First-principles data

formula & system & functional & remark & result \\
\hline
monoclinic hafnium oxide & Hf-site Ba (Ba$_{\mathrm{Hf}}$), charge -1, spin 1/2, about C1 symmetry, nucleus: Hf with 7 O at 2.04 to 2.21 Å, 2.16 Å from the atom with the most spin & HSE & this charge is never the stable one & net spin within the atom's Voronoi cell -0.007 electrons; local p-channel spin population (PAW-sphere projection) -0.001 electrons; integrated d spin density inside the atomic PAW sphere -0.006 electrons \\
Si–O scission (cluster: Si(CH$_3$)$_2$(OH)-OSi(OH)$_3$, model for: low-k OSG, etchant: aq. HF$_2$⁻) & 3 added explicit waters, c(etchant) = 1 mol/L, along the associative path & LC-ωPBE-D3(BJ)/SMD//B3LYP-D4 & this method missed its lab check & Gibbs energy change ΔG for forming the prereaction complex from the separated reactants at 25 °C 7.1 kJ mol⁻¹; Gibbs free energy of the first transition state (Si-F bond formation) relative to the separated reactants at 25 °C 71.5 kJ mol⁻¹; G$_{rel}$ of the intermediate (adduct, 25 °C, separated reactants as reference) 60.4 kJ mol⁻¹; Gibbs energy ΔG of the post-reactive complex relative to the reactants at infinite separation (25 °C) 16.0 kJ mol⁻¹ \\